First-principles data

Y6IrO12 (R-3) by DFT (r2SCAN) -> B_0 155 GPa
Ti₂AlGe₃ (#38) by DFT (r2SCAN) -> B_0 120 GPa
LiZn₅N₄ (#111) by DFT (r2SCAN) -> B_0 129 GPa
CaAlZr₆N₈ (#160) by DFT (r2SCAN) -> B_0 227 GPa
Sr₁₁GaBi₆Sb₃ (#45) by r²SCAN+rVV10 -> B_0 34 GPa
Nb6C5H (C2/m) by DFT (r2SCAN) -> B_0 261 GPa
La₇Mo₇O₃₀ (#148) by r²SCAN+U -> B_0 115 GPa
CuAl₂Si₂As₅ (#5) by DFT (r2SCAN) -> B_0 80 GPa
ZrCoAs (F-43m) by DFT (r2SCAN) -> B_0 163 GPa
YBiGaAlO₆ (#4) by DFT (r2SCAN) -> B_0 196 GPa
MgAl2S4 (Cmcm) by DFT (r2SCAN) -> B_0 35 GPa
Cu₃GeTa₂NbO₁₁ (#15) by r²SCAN+U -> B_0 222 GPa
K₂Mg₃Te₄ (#6) by r²SCAN+rVV10 -> B_0 21 GPa
ordered Nb₃Sn₀.₂₅Ge₀.₇₅ (#2) by DFT (r2SCAN) -> B_0 178 GPa
Cu₂ZrO₄ (#88) by r²SCAN+U -> B_0 214 GPa
chalcopyrite-type silver iron sulfide by DFT (r2SCAN) -> B_0 66 GPa
InGeSe₃ (#148) by r²SCAN+rVV10 -> B_0 32 GPa
silica (SiO₂) (#6) by DFT (r2SCAN) -> B_0 24 GPa [lab value: SiO2 (amorphous, fused silica): bulk modulus 37 GPa (approximate value)]
NiBe₂ (#227) by DFT (PBEsol) -> B_0 172 GPa
Li2BC (R3m) by DFT (PBEsol) -> B_0 87 GPa
Zr₃GeC (#63) by DFT (r2SCAN) -> B_0 153 GPa
ZnInGa3ON4 (R3m) by r²SCAN+rVV10 -> B_0 174 GPa
TaMoN2 (P-6m2) by DFT (r2SCAN) -> B_0 359 GPa
manganese orthosilicate (Mn₂SiO₄) (#227) by r²SCAN+U -> B_0 186 GPa [lab value: Mn2SiO4 (Pnma): bulk modulus 128 GPa (298 K, isothermal)]